In5GaP4As2 (space group Cm, #8) was studied in M06, where its calculated energy gap equals 1.20 eV.
The (101) surface plane of Pt2Ni3Al5 (space group P4/mmm, #123) (8.7 Å slab) was studied in BEEF-vdW (remark: doubtful: it includes the strain energy of another functional's geometry), where its specific surface energy equals 2.04 J/m^2.
Ti2Ni5Pd (space group I4/mmm, #139) was studied in r2SCAN meta-GGA, where its formation energy referenced to the Pm-3m phases of TiPd3 and TiNi3 equals 36.66 meV per atom.
Within WC, a (11-20)-oriented film of Sc2SnN (ca. 10 Å thick, in the ordered crystal's own setting, outermost Sc sites occupied by Lu) is found to have a WF of 2.56 eV.
Within HSE06 hybrid DFT, the (100) surface plane of Ir3Zn (space group I4/mmm, #139) (9.6 Å slab) (remark: doubtful: it includes the strain energy of another functional's geometry) is found to have a specific surface energy of 2.79 J/m^2.
Within AM05, Ni3C (space group R-3c, #167) is found to have a N(E) within ~0.4 eV of EF of 0.638 states/eV per atom.
Within MACE-MPA-0 (machine-learned potential), La2Zn2AlIn (space group Cm, #8) is found to have an incompressibility of 55 GPa.
A (100) film of LaTaGe (about 8 Å thick (on the ordered crystal's own axes), with Sc for the outermost La) was studied in HSE06 hybrid DFT, where its calculated energy gap equals 0.00 eV.
The (0001) surface plane of HfPd3 (space group R-3m, #166) (4.6 Å slab) was studied in DFT (PBEsol), where its WF equals 4.84 eV.
Within HSE06 hybrid DFT, Ni substituting for Au (next to 3 Au) in La2Au3Cu (space group Pmm2) (1 in 12) is found to have a N(E) within ~0.4 eV of EF of 0.565 states/eV per atom.
Within DFT (PBEsol), Pb5S2Se3 (space group Immm, #71) (remark: without LO-TO splitting) is found to have a highest phonon wavenumber at q = 0 (without LO–TO splitting) of 191 cm-1.
A (001)-oriented film of Mg2Sc2Zr (ca. 11 Å thick, in the ordered crystal's own setting, outermost Mg sites occupied by Li) was studied in HSE06 hybrid DFT, where its N(E) within ~0.2 eV of EF equals 0.784 states/eV per atom.
The (001) surface plane of Co8Cu (space group I4/mmm, #139) (3.5 Å slab) was studied in MEAM (force field), where its specific surface energy equals 1.92 J/m^2.
The (10-10) surface plane of CuAuO2 (space group P63/mmc, #194) (10.3 Å slab) was studied in r2SCAN meta-GGA, where its WF equals 6.01 eV.
Lithium on the tungsten site (Li_W) in HfWSi (space group Pnma, #62) (1/8 substitution) was studied in HSE06 hybrid DFT, where its N(E) within ~0.4 eV of EF equals 0.285 states/eV per atom.
Within DFT (PBEsol), the (100) surface of Ag2HgGeSe4 (space group I-42m) (11.8 Å film) is found to have an electron affinity (EA) of 5.09 eV.
Within DFT (PBEsol), the (010) surface plane of BiSO3F (space group P21/m, #11) (14.2 Å slab) is found to have an ionisation energy of 6.25 eV.
A neutral missing gallium atom (V_Ga) (site 1 of 2) in Ga2Al3BAs6 (space group Pm, #6) (24 atoms per supercell, pure elements as reference) was studied in DFT (PBEsol) (remark: doubtful: the cell, or its vacuum, may be too small for this result), where its energy of formation equals 2.31 eV.
Within r2SCAN+D4, a neutral gallium-on-arsenic antisite defect (Ga_As) (next to 1 Al and 3 Ga) in Ga3AlAs2Sb2 (space group P1, #1) (32-atom supercell) (remark: doubtful: the moment doesn't fit the electron count, so bands are partly filled on this k-mesh) is found to have a total spin moment per cell of 0.845 μ_B and a maximum atom-resolved spin moment of 0.117 μ_B.
The (100) surface plane of CrB-type ScGa (15.8 Å slab) was studied in HISS (remark: doubtful: it includes the strain energy of another functional's geometry), where its specific surface energy equals 1.71 J/m^2.
Within optB86b-vdW, a nanosheet of Hf3S2Se3Te (space group Cm, #8) (N = 2 layers) is found to have a calculated minimum vertical band gap of 0.325 eV.
A neutral missing tantalum atom (V_Ta) in TaTi3C4 (space group Cmmm, #65) (48-atom supercell) was studied in r2SCAN+SOC, where its N(E) within ~0.4 eV of EF equals 0.210 states/eV per atom.
A (100)-oriented film of MoFePtNi (≈7-Å-thick layer) was studied in optB86b-vdW, where its N(E) within ~0.2 eV of EF equals 1.058 states/eV per atom, its electron spin polarization in an energy window around EF equals -16.97 % and its maximum atom-resolved spin moment equals 2.579 μ_B.
CoRhNi2Cu3 (space group P21/m, #11) was studied in BEEF-vdW (remark: doubtful: it includes the strain energy of another functional's geometry), where its formation energy equals 0.07 eV per atom.